Simulation summary

RhPtPdSn intermetallic in Pmmm, neutral Pt_Sn defect, 32-atom cell / DFT (r2SCAN) / mean outward shift of the defect site's first shell of neighbours -0.019 Å / largest shift of a host atom 0.048 Å
Mo6AgSe8 in R-3, neutral Se vacancy (next to 1 Ag and 3 Mo), 30-atom cell / DFT (r2SCAN) / mean outward shift of the defect site's first shell of neighbours -0.556 Å / largest shift of a host atom 2.056 Å
Sc2IrAl intermetallic in P4/mmm, neutral V_Al defect, 32-atom cell / DFT (r2SCAN) / mean outward shift of the defect site's first shell of neighbours -0.035 Å / largest shift of a host atom 0.099 Å
Ta2W2SSe7 in P3m1, neutral V_Ta defect (site 1 of 2), 48-atom cell / r2SCAN+D3(BJ) / mean outward shift of the defect site's first shell of neighbours 0.028 Å / largest shift of a host atom 0.100 Å
magnesium lanthanum nickel antimonide (MgLa2Ni3Sb4) in P-4m2, neutral V_Ni defect (5-fold site), 30-atom cell / DFT (r2SCAN) / mean outward shift of the defect site's first shell of neighbours -0.032 Å / largest shift of a host atom 0.129 Å
Cs3PS3 in R3m, neutral P_S defect, 28-atom cell / hybrid DFT (HSE06) / mean outward shift of the defect site's first shell of neighbours -0.175 Å / largest shift of a host atom 0.275 Å
barium peroxide in Cmce, neutral V_Ba defect (site 2 of 2), 24-atom cell / DFT (r2SCAN) / mean outward shift of the defect site's first shell of neighbours 0.168 Å / largest shift of a host atom 0.468 Å
Mg2Au intermetallic in Pnma, neutral Au_Mg defect (site 2 of 2), 24-atom cell / DFT (r2SCAN) / mean outward shift of the defect site's first shell of neighbours -0.044 Å / largest shift of a host atom 0.400 Å